DFT results

(101̄1)-oriented Zn₆Mg₆Ca surface (P6/mmm, no. 191), slab thickness = 8.4 Å by DFT (r2SCAN) -> γ_surf 0.9 J m-2
(010)-oriented AgPd₅Ca₆ surface (Cmmm, no. 65), slab thickness = 22.3 Å by DFT (r2SCAN) -> γ_surf 0.8 J m-2
(101)-oriented PtTiBa surface (P4/nmm, no. 129), slab thickness = 11.6 Å by DFT-PBEsol -> γ_surf 1.1 J m-2
(112̄0)-oriented LiNbO3-type TiMgO₃ surface (R3c, no. 161), slab thickness = 7.6 Å by DFT-PBEsol -> γ_surf 1.4 J m-2
(110)-oriented Zn₄Pt₅Sc surface (P4/mmm, no. 123), slab thickness = 8.2 Å by PET-OMat-S (machine-learned potential) -> γ_surf 1.3 J m-2
VW2Si6 (Immm), (010) surface, 11.7 Å film by r2SCAN+rVV10 (remark: doubtful: it includes the strain energy of another functional's geometry) -> γ_surf 2.8 J m-2
Zr3Au2Zn4 (C2/m), (001) surface, 21.0 Å film by r2SCAN+SOC (remark: doubtful: it includes the strain energy of another functional's geometry) -> γ_surf 1.5 J m-2
(100)-oriented Zn₇Ir₃ surface (C2/m, no. 12), slab thickness = 20.0 Å by hybrid DFT (HSE06) (remark: doubtful: it includes the strain energy of another functional's geometry) -> γ_surf 1.8 J m-2
TeSe (P212121), (001) surface, 5.6 Å film by PET-OMAD-S (machine-learned potential) -> γ_surf 0.2 J m-2
(101)-oriented ZnIr₃V₂ surface (P4/mmm, no. 123), slab thickness = 10.7 Å by DFT-PBEsol -> γ_surf 2.8 J m-2
(100)-oriented Al₂Ni₃Co₂ surface (C2/m, no. 12), slab thickness = 7.5 Å by AM05 (remark: doubtful: it includes the strain energy of another functional's geometry) -> γ_surf 2.8 J m-2
(100)-oriented Pt₅Rh₅Nb₂ surface (C2/m, no. 12), slab thickness = 15.6 Å by DFT-PBEsol -> γ_surf 2.6 J m-2
(101̄1)-oriented zeta-V₄C₃ surface, slab thickness = 7.5 Å by DFT (r2SCAN) -> γ_surf 3.6 J m-2
(112̄0)-oriented ZrHfCS surface (R3m, no. 160), slab thickness = 10.1 Å by DFT (r2SCAN) -> γ_surf 2.4 J m-2
CaCu2GeS4 (I-42m), (100) surface, 5.8 Å film by DFT (r2SCAN) -> γ_surf 0.7 J m-2
(112̄0)-oriented ZrScP₂ surface (R3̄m, no. 166), slab thickness = 7.4 Å by PET-OMAD-S (machine-learned potential) -> γ_surf 1.7 J m-2
(100)-oriented FeNb₂ surface (I4/mcm, no. 140), slab thickness = 12.0 Å by MEAM (force field) -> γ_surf 2.0 J m-2
(101)-oriented AlAgLa₄ surface (P4/mmm, no. 123), slab thickness = 10.9 Å by DFT (LDA) (remark: doubtful: it includes the strain energy of another functional's geometry) -> γ_surf 1.0 J m-2
(100)-oriented TlAgI₂ surface (I4/mcm, no. 140), slab thickness = 4.1 Å by hybrid DFT (HSE06) -> γ_surf 0.1 J m-2
(010)-oriented Co₅MoTi₆ surface (Cmmm, no. 65), slab thickness = 6.3 Å by SG4 (remark: doubtful: it includes the strain energy of another functional's geometry) -> γ_surf 2.3 J m-2
(001)-oriented ordered LaHf₀.₅Zr₀.₅Pt surface (Ibam, no. 72), slab thickness = 4.7 Å by hybrid DFT (HSE06) (remark: doubtful: it includes the strain energy of another functional's geometry) -> γ_surf 1.2 J m-2
(110)-oriented Ir₅Cr surface (Amm2, no. 38), slab thickness = 4.6 Å by PET-OMat-S (machine-learned potential) -> γ_surf 2.8 J m-2
(112̄0)-oriented Ni₂PtSi₃ surface (R3m, no. 160), slab thickness = 3.7 Å by SevenNet-l3i5 (machine-learned potential) (remark: doubtful: the cells may differ in a second way, such as a distortion that only some of them made, so their differences needn't come from the stated change) -> γ_surf 1.2 J m-2
(110)-oriented PbCa surface (P4/mmm, no. 123), slab thickness = 5.0 Å by PET-OMAD-S (machine-learned potential) -> γ_surf 0.4 J m-2